Formula & Space group & Method & Mass per unit volume [g/cm3] & Energy relative to the most stable decomposition products [meV per atom] & Energy of cohesion [eV atom⁻¹] & DOS at EF [per eV per atom] \\
\hline
rhombohedral Hf4TiN5 & #166 & r2SCAN & 12.33 & 44 & 7.29 & 0.33 \\